MgMnBr4 (space group P2/m); r2SCAN+U+rVV10 shifted to the HSE06 gap; direct-transition absorption onset at α = 1 × 10⁴ cm⁻¹: 5.09 eV; calculated absorption onset energy minus bandgap: 0.62 eV; direct-transition absorption onset at α = 10 × 10⁴ cm⁻¹: 5.85 eV; direct contribution to the absorption coefficient at 589 nm: 0.00 per μm; theoretical maximum power conversion efficiency of a 0.5 μm thick solar cell from direct absorption: 0.0 %
C17H14S (space group P-1); r2SCAN+rVV10 shifted to the HSE06 gap; direct-transition absorption onset at α = 1 × 10⁴ cm⁻¹: 4.18 eV; calculated absorption onset energy minus bandgap: 0.18 eV; direct-transition absorption onset at α = 10 × 10⁴ cm⁻¹: 4.23 eV; direct contribution to the absorption coefficient at 589 nm: 0.00 per μm; theoretical maximum power conversion efficiency of a 0.5 μm thick solar cell from direct absorption: 0.0 %
double perovskite Tb₂NiMnO₆; r2SCAN+U shifted to the HSE06 gap (remark: 4f levels left out); direct-transition absorption onset at α = 1 × 10⁴ cm⁻¹: 3.35 eV; calculated absorption onset energy minus bandgap: 0.32 eV; direct-transition absorption onset at α = 10 × 10⁴ cm⁻¹: 3.41 eV; direct contribution to the absorption coefficient at 589 nm: 0.00 per μm; theoretical maximum power conversion efficiency of a 0.5 μm thick solar cell from direct absorption: 1.7 %
K₃UCl₇ (space group Cm); r2SCAN+U shifted to the HSE06 gap; direct-transition absorption onset at α = 1 × 10⁴ cm⁻¹: 3.46 eV; calculated absorption onset energy minus bandgap: 0.23 eV; direct-transition absorption onset at α = 10 × 10⁴ cm⁻¹: 5.49 eV; direct contribution to the absorption coefficient at 589 nm: 0.00 per μm; theoretical maximum power conversion efficiency of a 0.5 μm thick solar cell from direct absorption: 0.9 %